Computed values

CsRbRu2S4 in Cm | r²SCAN+rVV10 | d_NN(Ru–S): 2.25 Å | d_NN(Rb–S): 3.35 Å | d_NN(Cs–S): 3.39 Å
Ta2MoCr in P4/mmm, #123 | r²SCAN | d_NN(Ta–Cr): 2.71 Å | d_NN(Ta–Mo): 2.76 Å
Ti3Pt3Al2 in P6_3/mcm, #193 | r²SCAN | nearest-neighbour Al–Al distance: 2.53 Å | d_NN(Ti–Pt): 2.64 Å
manganese pyrophosphate in P2_1/c, #14 | r²SCAN+U | d_NN(P–O): 1.52 Å | d_NN(Mn–O): 2.13 Å
Hf2Cd in I4/mmm | r²SCAN | nearest-neighbour Hf–Hf distance: 3.05 Å | nearest-neighbour Cd–Cd distance: 3.06 Å
BaBON in P2_1/c, #14 | r²SCAN | d_NN(B–O): 1.40 Å | d_NN(B–N): 1.46 Å | d_NN(Ba–O): 2.60 Å | d_NN(Ba–N): 2.67 Å
NiRh2B in Pnma, #62 | r²SCAN | d_NN(Rh–B): 2.17 Å | d_NN(Ni–B): 2.26 Å
LiMgHgF6 in C2/c | r²SCAN | d_NN(Li–F): 1.89 Å | d_NN(Mg–F): 1.92 Å | d_NN(Hg–F): 2.10 Å
Ba6NpO8 in Fm-3m, #225 | r²SCAN+U | d_NN(Np–O): 2.28 Å | d_NN(Ba–O): 2.73 Å
Y2Pt2Ga3 in C2/m, #12 | r²SCAN | d_NN(Pt–Ga): 2.59 Å | d_NN(Y–Pt): 2.97 Å
LaCuNb2O7Br in P4/mmm, #123 | r²SCAN | d_NN(Nb–O): 1.78 Å | d_NN(Cu–O): 1.83 Å | d_NN(La–O): 2.66 Å | d_NN(Cu–Br): 2.75 Å
NiCu2Zn in I-4m2, #119 | r²SCAN | nearest-neighbour Cu–Cu distance: 2.52 Å | d_NN(Ni–Cu): 2.52 Å | d_NN(Ni–Zn): 2.52 Å
LaMnGa4 in Cmcm, #63 | r²SCAN | d_NN(Mn–Ga): 2.49 Å | nearest-neighbour Ga–Ga distance: 2.56 Å | d_NN(La–Ga): 3.07 Å
C14H20N2O2S in P2_1, #4 | r²SCAN+rVV10 | d_NN(H–N): 1.02 Å | d_NN(C–H): 1.08 Å | nearest-neighbour C–C distance: 1.38 Å | d_NN(O–S): 1.44 Å
C10H12CuN8S2 in P2_1/c, #14 | r²SCAN+rVV10 | d_NN(C–H): 1.08 Å | d_NN(C–N): 1.18 Å | d_NN(C–S): 1.62 Å | d_NN(Cu–N): 1.96 Å
Sr2Pb2YCu3O8 in Pmna, #53 | r²SCAN | d_NN(Cu–O): 1.85 Å | d_NN(Pb–O): 2.16 Å | d_NN(Y–O): 2.39 Å | d_NN(Sr–O): 2.62 Å
Hf4CS5 in C2/m | r²SCAN | d_NN(Hf–C): 2.31 Å | d_NN(Hf–S): 2.49 Å
La6Ir2Te3Se in C2/m, #12 | r²SCAN+rVV10 | d_NN(La–Ir): 2.79 Å | d_NN(La–Se): 3.10 Å | d_NN(La–Te): 3.23 Å
Pb4O2SCl2 in C2/m | r²SCAN+rVV10 | d_NN(Pb–O): 2.24 Å | d_NN(Pb–S): 2.83 Å | d_NN(Pb–Cl): 3.05 Å
CaAg2SnS4 in I-42m, #121 | r²SCAN+rVV10 | d_NN(Sn–S): 2.40 Å | d_NN(Ag–S): 2.54 Å | d_NN(Ca–S): 2.75 Å
Ni15AlSn4 in P4/mmm, #123 | r²SCAN | d_NN(Ni–Al): 2.48 Å | nearest-neighbour Ni–Ni distance: 2.48 Å | d_NN(Ni–Sn): 2.59 Å
Mg7Au2Sn in I4/mmm, #139 | r²SCAN | d_NN(Mg–Au): 2.70 Å | nearest-neighbour Mg–Mg distance: 3.09 Å | d_NN(Mg–Sn): 3.12 Å
Fe6AlGe in P4/mmm, #123 | r²SCAN | d_NN(Fe–Al): 2.58 Å | nearest-neighbour Fe–Fe distance: 2.58 Å | d_NN(Fe–Ge): 2.58 Å
Zr8Ag in I4/mmm, #139 | r²SCAN | d_NN(Zr–Ag): 3.05 Å | nearest-neighbour Zr–Zr distance: 3.08 Å
C14H10ClN3S2 in P2_1, #4 | r²SCAN+rVV10 | d_NN(C–H): 1.08 Å | d_NN(C–N): 1.16 Å | nearest-neighbour C–C distance: 1.37 Å | d_NN(C–S): 1.73 Å | d_NN(C–Cl): 1.74 Å
Ba4US6 in R-3c | r²SCAN+rVV10 | d_NN(U–S): 2.71 Å | d_NN(Ba–S): 3.12 Å
Mg2NiIr5B2 in P4/mbm, #127 | r²SCAN | d_NN(Ir–B): 2.15 Å | d_NN(Ni–Ir): 2.55 Å | d_NN(Mg–B): 2.59 Å
AcBiCr2O6 in R3, #146 | r²SCAN+U | d_NN(Cr–O): 1.97 Å | d_NN(Bi–O): 2.35 Å | d_NN(Ac–O): 2.55 Å
Pa7Tl in Fm-3m, #225 | r²SCAN | nearest-neighbour Pa–Pa distance: 3.27 Å | d_NN(Pa–Tl): 3.27 Å
C8H2O3Cl2 in C2/c, #15 | r²SCAN+rVV10 | d_NN(C–H): 1.08 Å | d_NN(C–O): 1.20 Å | nearest-neighbour C–C distance: 1.38 Å | d_NN(C–Cl): 1.71 Å
Ba3Sr7 in Amm2, #38 | r²SCAN | nearest-neighbour Sr–Sr distance: 4.31 Å | d_NN(Ba–Sr): 4.35 Å
CuBrCl4 in C2/c | r²SCAN+rVV10 | d_NN(Cu–Cl): 2.31 Å | d_NN(Br–Cl): 2.37 Å